DFT results

r2SCAN predicts that La2Ni2In (P4/mbm) has a F_vib including zero-point energy at 50 K of 15 meV per atom, a F_vib including zero-point energy at 100 K of 7 meV per atom, a F_vib including zero-point energy at 200 K of -24 meV per atom, a F_vib including zero-point energy at 298 K of -68 meV per atom, a F_vib including zero-point energy at 600 K of -245 meV per atom and a F_vib including zero-point energy at 1000 K of -541 meV per atom. r2SCAN gives KIO4 (I41/a) a F_vib including zero-point energy at 50 K of 61 meV per atom, a F_vib including zero-point energy at 100 K of 57 meV per atom, a F_vib including zero-point energy at 200 K of 42 meV per atom, a F_vib including zero-point energy at 298 K of 19 meV per atom, a F_vib including zero-point energy at 600 K of -90 meV per atom and a F_vib including zero-point energy at 1000 K of -290 meV per atom.